{"compound": "ZrAg2P2", "space_group": "P-3m1", "method": "OFR2", "E_form [eV atom⁻¹]": -0.5}
{"compound": "PtIrMo", "space_group": "I4mm", "method": "r²SCAN", "E_form [eV atom⁻¹]": -0.3}
{"compound": "TiGe", "space_group": "P2_13", "method": "r2SCAN-L", "E_form [eV atom⁻¹]": -0.4}
{"compound": "anhydrous cadmium sulfate", "space_group": "Cmcm", "method": "r2SCAN+D4", "remark": "doubtful: it includes the strain energy of another functional's geometry", "E_form [eV atom⁻¹]": -1.6, "expt.": "CdSO4 (Pmn21): formation enthalpy -1.612 eV/atom (single crystal, 298 K)"}
{"compound": "Zn2Sn2AsBiSb2", "space_group": "C2", "method": "vdW-DF3-opt2", "E_form [eV atom⁻¹]": 0.0}
{"compound": "Ir2Nb2Sr", "space_group": "I4/mmm", "method": "r2SCAN+SOC", "E_form [eV atom⁻¹]": -0.5}
{"compound": "HfNi2Si2", "space_group": "I4/mmm", "method": "AM05", "E_form [eV atom⁻¹]": -0.9}
{"compound": "MnTa3S8", "space_group": "R-3m", "method": "r2SCAN+rVV10", "E_form [eV atom⁻¹]": -1.2}
{"compound": "PdZr2N", "space_group": "R-3m", "method": "DFT-LDA", "E_form [eV atom⁻¹]": -1.3}
{"compound": "Al4CaAs4Se", "space_group": "R3m", "method": "r2SCAN+D3(BJ)", "remark": "doubtful: it includes the strain energy of another functional's geometry", "E_form [eV atom⁻¹]": -0.8}
{"compound": "Ba2Bi2O7", "space_group": "Imma", "method": "GGA-PBEsol", "E_form [eV atom⁻¹]": -1.7}
{"compound": "ordered W0.75Mo0.25C", "space_group": "Amm2", "method": "HSE", "E_form [eV atom⁻¹]": -0.2}
{"compound": "CrCo2", "space_group": "P63/mmc", "method": "r²SCAN", "E_form [eV atom⁻¹]": 0.4}
{"compound": "GaSc3LaN5", "space_group": "R3m", "method": "GGA-PBEsol", "E_form [eV atom⁻¹]": -1.4}
{"compound": "L12 PdPt3", "method": "GGA-PBEsol", "E_form [eV atom⁻¹]": 0.0}
{"compound": "MnFePt4Ni4", "space_group": "P2/m", "method": "r²SCAN", "remark": "not the ground state", "E_form [eV atom⁻¹]": -0.1}